DFT results

| Crystal | Symmetry | Case | Method | Remark | Result |
|---|---|---|---|---|---|
| monoclinic HfO2 | P21/c | Zr replacing Hf adjacent to Zr replacing Hf, charge -1, spin 1/2, about C1 symmetry, nucleus: Zr with 7 O at 2.10 to 2.27 Å, part of the defect, 3.29 Å from the atom with the most spin | HSE | not checked against measurements | ⁹¹Zr quadrupole coupling constant CQ -17.2 MHz; asymmetry parameter η 0.86 |
| (101)-oriented alpha-cristobalite SiO2 with a silanol number of 4.9 OH/nm2 (all single silanols) | - | reaction Ga-O-H* + ZnEt2 → Ga-O-ZnEt* + C2H6 (next cycle's ligand exchange; following O-H* + GaMe3 → O-GaMe2* + CH4 and then O-GaMe2* + H2O → O-GaMe(OH)* + CH4 and then O-GaMe(OH)* + H2O → O-Ga(OH)2* + CH4; the grafted Ga is bonded to one O and one OH of the surface), 1.63 nm² surface cell | HSE06-D3(BJ)//r2SCAN+rVV10 | r2SCAN+rVV10 missed its lab check on barriers; the starting surface has a lower form | ΔE‡ relative to the adsorbed reactants 0.97 eV; ΔETS (vs. separated reactants) 0.18 eV; reverse activation barrier Ea,r with respect to the adsorbed products 1.78 eV; overall energy barrier including desorption (largest rise from any state to a subsequent one) 0.97 eV |